Simulation summary

- Hg2NiF8 (C2/m): r²SCAN+U+rVV10 shifted to the HSE06 gap static index of refraction (electronic only) 2.03, electronic part of the relative permittivity (ε_el) 4.12, refractive index n (λ = 589 nm) 2.22, long-wavelength Δn 0.191, Δn at 589 nm 0.345, direct absorption onset at α = 1 μm⁻¹ 2.53 eV
- Rb2MoIBr5 (I4mm): r²SCAN+U+rVV10 shifted to the HSE06 gap static index of refraction (electronic only) 2.07, electronic part of the relative permittivity (ε_el) 4.30, refractive index n (λ = 589 nm) 2.50, long-wavelength Δn 0.112, Δn at 589 nm 0.602, direct absorption onset at α = 1 μm⁻¹ 1.81 eV
- BaMgS2 (P4/nmm): r²SCAN+rVV10 shifted to the HSE06 gap static index of refraction (electronic only) 2.14, electronic part of the relative permittivity (ε_el) 4.58, refractive index n (λ = 589 nm) 2.22, long-wavelength Δn 0.025, Δn at 589 nm 0.029, reciprocal dispersive power 20
- KLi2LaSb2 (P-3m1): r²SCAN+rVV10 shifted to the HSE06 gap static index of refraction (electronic only) 3.08, electronic part of the relative permittivity (ε_el) 9.46, refractive index n (λ = 589 nm) 4.78, long-wavelength Δn 0.096, Δn at 589 nm 2.338, direct absorption onset at α = 1 μm⁻¹ 1.69 eV